Simulation summary

- 36H-silicon carbide, +6.75% shear strain between [0001] and [11-20]: optB86b-vdW computed min. direct gap 2.690 eV [experiment: unstrained SiC (3C, F-43m): smallest direct gap = 6.0 eV (298 K)]
- ZnCdMgS3 (space group P6_3mc, No. 186): r2SCAN meta-GGA computed min. direct gap 2.285 eV
- chalcopyrite ZnGeP2 (space group I-42d), -1.5% biaxial strain in the (110) plane, other dimensions held: GGA-PBEsol hole effective mass (harmonic mean over directions) 0.203 mₑ, strain-induced change in total energy 6.065 meV atom⁻¹, direction-averaged in-plane stress σip (positive for tension) -3.293 GPa [experiment: unstrained ZnGeP2 (chalcopyrite, I-42d): hole mass = 0.5 m_e]
- Sn2TaS6 (space group R-3, No. 148): r2SCAN+D3(BJ) volume per atom 22.6 A^3/atom
- ScNaSe2 (space group P3m1, No. 156): PET-OMat-S (machine-learned potential) (remark: doubtful: the cell is unstable against strain in DFT) elastic constant C11 73.96 GPa, elastic constant C12 21.74 GPa, elastic constant C13 23.58 GPa, elastic constant C33 80.45 GPa, elastic constant C44 -8.92 GPa
- AgNiCo3Nb (space group Cm, No. 8), Cm order with 42% unlike pairs: optPBE-vdW computed energy gap 0.00 eV
- MnCoY2CSi2 (space group Cm, No. 8), -3% uniaxial strain along [001]: AM05 density of states N(E) averaged over approximately EF ± 0.2 eV 0.401 states/eV per atom
- Ni4CoFe (space group Pmmm, No. 47): PBEsol+DMFT largest screened d-shell local moment in the paramagnetic phase 2.259 Bohr magnetons, max. d-shell μ_inst 2.595 Bohr magnetons